Computed values

## β-AlCuO₂
DFT (PBEsol) results
G_H: 43.48 GPa
E_Hill: 115.5 GPa
ν_VRH: 0.329
speed of sound (longitudinal, polycrystalline): 6.042 km/s
speed of sound (shear waves, polycrystal): 3.053 km/s